Simulation summary

Within DFT (PBEsol), the OsSbSe (001) surface (space group P2₁/c) (8.8 Å slab) is found to have a work function Φ of 4.66 eV.

A sheet of ZrTiSe4 (space group P2/m) (1 layer) was studied in DFT-LDA (remark: doubtful), where its work function Φ equals 5.55 eV.

A (010)-oriented surface of Cs-Rb compound CsRb (space group P2₁/m) (12.6 Å slab) was studied in DFT (PBE), where its work function Φ equals 0.64 eV.

Within DFT (PBE), the AsSiTa (100) surface (space group P4/nmm) (3.5 Å slab) is found to have a work function Φ of 4.75 eV.

Within DFT (PBEsol), Tl substituting for Ge in a sheet of GeSe (5.56% Tl) (remark: doubtful) is found to have a work function Φ of 4.45 eV.

A (11-20)-oriented surface of niobium hemicarbide (Nb₂C) (space group P-3m1) (7.8 Å slab) was studied in DFT (PBE), where its work function Φ equals 3.36 eV.

Within WC, the (001) surface of rock-salt SnAs (space group Fm-3m) (17.1 Å film) is found to have a work function Φ of 4.40 eV.

A (100)-oriented surface of MgCu₂SnSe₄ (magnesium copper tin selenide) (space group C2/m) (19.0 Å slab) was studied in DFT (PBEsol), where its work function Φ equals 5.43 eV.